Calculated properties

Q: What does PBEsol give for the band of the rock of SH2 bonded to Zn (mixed with the wag of SH2 bonded to Zn; the lower in wavenumber of 2 such; one mode per cell) at the reacting site after the step S-H* + HfCl4 → S-HfCl3* + HCl on H₂S-covered zinc-blende ZnS(110) (one molecule per topmost Zn, degree of dissociation into SH and H equal to 1/3) (1.2 nm² surface cell) (remark: not checked against measurements; the product may have lower forms)?
A: The infrared intensity (per cell, field normal to the surface) is 0.2 km/mol.

Q: What does PBEsol give for the band of the antisymmetric deformation of CH3 bonded to Al (2 modes per cell) at the reacting site after the step O-H* + O-AlMe2* → (O)2AlMe* + CH4 (earlier: AlMe3 monomer binds at O-H and loses Me as CH4) on OH-terminated amorphous InGaZnO₄ (6.9 OH nm⁻²) (1.2 nm² surface cell) (remark: not checked against measurements; one small patch, and a learned potential made the glass; another conformer than in r2SCAN+rVV10; the product may have lower forms; rough, from few k-points)?
A: The infrared intensity (per cell, summed over both in-plane directions) is 0.2 km/mol.

Q: What does rev-vdW-DF2 give for the band of the bend of OH bonded to Hf (mixed with the motion of the slab's own bonds; torsion of OH bonded to Si; one mode per cell) at the reacting site before the step Hf-O-H* + ZnEt2 → Hf-O-ZnEt* + C2H6 (earlier: HfCl4 binds at O-H and loses Cl as HCl, then H2O replaces the grafted group's Cl with OH, releasing HCl (three times)) on α-cristobalite SiO2(101) with 4.9 single silanols per nm² (1.6 nm² cell) (remark: not checked against measurements; less sure, as it couples to atoms that were held)?
A: The infrared intensity (per cell, field normal to the surface) is 1.3 km/mol.

Q: What does r2SCAN+rVV10 give for the band of the antisymmetric deformation of CH3 bonded to three Mo (mixed with the umbrella of CH3 bonded to three Mo; the lower in wavenumber of 2 such; one mode per cell) at the reacting site after the step NMe2* → NMe* + CH3* (earlier: NMe2 is adsorbed alone) on bare Mo(110) (1.1 nm² cell) (remark: not checked against measurements; the product may have lower forms)?
A: The infrared intensity (per cell, field normal to the surface) is 3.3 km/mol.

Task: estimate the rev-vdW-DF2 result for the band of the antisymmetric Hf-Cl stretch of Cl bonded to Hf (2 modes per cell) at the reacting site after the step Si-H* + HfCl4 → Si-HfCl3* + HCl on Si(100)-(2×1), with one H on each dimer atom (1.2 nm² cell) (remark: not checked against measurements; the product may have lower forms).
Answer: infrared intensity (per cell, field normal to the surface) 0.6 km/mol

Task: estimate the PBEsol result for the band of the bend of NH bonded to three Ga (the higher in wavenumber of 2 such; one mode per cell) at the reacting site before the step N-H* + HfCl4 → N-HfCl3* + HCl on saturated GaN(10-10) with one Ga–NH₂ bond per topmost Ga and one N–H bond per topmost N (1.0 nm² surface cell) (remark: not checked against measurements).
Answer: infrared intensity (per cell, field normal to the surface) 0.0 km/mol

Q: What does r2SCAN+rVV10 give for the band of the antisymmetric C-H stretch of CH3 bonded to C (4 modes per cell) at the reacting site after the step ZnEt2 → ZnEt* + Et* on bare Ru(0001) (1.0 nm² cell) (remark: not checked against measurements; the product may have lower forms)?
A: The infrared intensity (per cell, field normal to the surface) is 24 km/mol.

Q: What does rev-vdW-DF2 give for the band of the symmetric W-O stretch of O bonded to C and two W (one mode per cell) at the reacting site after the step Ru(dmbd)(CO)3 → Ru(dmbd)(CO)2* + CO* (dmbd = 2,3-dimethylbutadiene) on clean W(110) surface (1.1 nm² surface cell) (remark: not checked against measurements; the product may have lower forms)?
A: The infrared intensity (per cell, field normal to the surface) is 1.5 km/mol.

Task: estimate the PBEsol result for the band of the antisymmetric deformation of CH3 bonded to N (12 modes per cell) at the reacting site after the step N-H* + Hf(NMe2)4 → N-Hf(NMe2)3* + HNMe2 on β-Si₃N₄(10-10) surface terminated with 4.5 NH₂ and 4.5 NH per nm² (1.3 nm² surface cell) (remark: not checked against measurements; the product may have lower forms).
Answer: infrared intensity (per cell, field normal to the surface) 17 km/mol

Task: estimate the r2SCAN+rVV10 result for the band of the bend of OH bonded to Hf (one mode per cell) at the reacting site before the step O-H* + SiCl4 → O-SiCl3* + HCl on hydroxylated monoclinic HfO₂(-111) slab carrying 2.3 bridging and 2.3 terminal OH groups per square nanometer (1.3 nm² surface cell) (remark: not checked against measurements).
Answer: infrared intensity (per cell, field normal to the surface) 23 km/mol

Task: estimate the r2SCAN+rVV10 result for the band of the Al-N stretch of N bonded to Al and two C (mixed with the motion of the slab's own bonds; symmetric N-C stretch of CH3 bonded to N; one mode per cell) at the reacting site after the step SiMe2(NMe2)2 → SiMe2(NMe2)* + NMe2* on bare α-Al2O3(0001) (1.4 nm² cell) (remark: not checked against measurements; other bonds also changed, which the equation doesn't show; the product may have lower forms; less sure, as it couples to atoms that were held).
Answer: infrared intensity (per cell, field normal to the surface) 39 km/mol

Task: estimate the rev-vdW-DF2 result for the band of the bend of OH bonded to two Ga (mixed with the Ga-O stretch of OH bonded to Ga; the 6th highest in wavenumber of 6 such; 2 modes per cell) on OH-covered β-Ga₂O₃(010) with 5.8 terminal OH nm⁻² and 5.8 bridging OH nm⁻² (1.4 nm² surface cell) (remark: not checked against measurements).
Answer: infrared intensity (per cell, field normal to the surface) 7.2 km/mol

Q: What does PBEsol give for the band of the Si-H stretch of SiH bonded to two C and Si (one mode per cell) beside the reacting site before the step C2H2(g) → C2H2* (at the two atoms of one dimer (bare Si and bare Si)) on 3C-SiC(001)-2×1 surface, H-covered apart from the reacting site (1.5 nm² surface cell) (remark: not checked against measurements; rough, from few k-points)?
A: The infrared intensity (per cell, summed over both in-plane directions) is 48 km/mol.

Task: estimate the r2SCAN+rVV10 result for the band of the C-C stretch of CH bonded to two C and Co (mixed with the bend of CH bonded to two C and Co; the higher in wavenumber of 2 such; 2 modes per cell) at the reacting site after the step CoCp(CO)2 → Co(C5H5)(CO)* + CO* on bare Rh(111) (1.0 nm² cell) (remark: not checked against measurements; the product may have lower forms).
Answer: infrared intensity (per cell, field normal to the surface) 0.1 km/mol

Q: What does r2SCAN+rVV10 give for the band of the bend of CH bonded to two C and Ru (mixed with the C-C stretch of CH bonded to two C and Ru; the highest in wavenumber of 6 such; 2 modes per cell) at the reacting site after the step RuCp2 → Ru(C5H5)* + C5H5* on clean Ir(111) surface (1.0 nm² surface cell) (remark: not checked against measurements; the product may have lower forms)?
A: The infrared intensity (per cell, field normal to the surface) is 0.0 km/mol.

Task: estimate the PBEsol result for the band of the Si-O stretch of OH bonded to Si (mixed with the bend of OH bonded to Si; motion of the slab's own bonds; the lower in wavenumber of 2 such; 2 modes per cell) at the reacting site before the step O-H* + Hf(NMe2)4 → O-Hf(NMe2)3* + HNMe2 on Si₀.₅Ge₀.₅(100), with OH on each dimer's Si and H on its Ge, on alternate sides of the row (1.2 nm² surface cell) (remark: not checked against measurements; one random arrangement of the alloy).
Answer: infrared intensity (per cell, field normal to the surface) 150 km/mol

Q: What does r2SCAN+rVV10 give for the band of the Cu-O stretch of O bonded to Cu and Mo (one mode per cell) at the reacting site after the step MoO2Cl2 → MoO2Cl* + Cl* on clean Cu(100) surface (1.0 nm² surface cell) (remark: not checked against measurements; the product may have lower forms)?
A: The infrared intensity (per cell, field normal to the surface) is 0.8 km/mol.